Simulation summary

[DFT-HSE06] Ba2Te2SeS3 (space group Fmm2) (remark: doubtful: the cell and its end members may not have kept one structure): mixing energy relative to BaTeSe2 and BaTeS2 in the P4mm structure = 7.725 meV/atom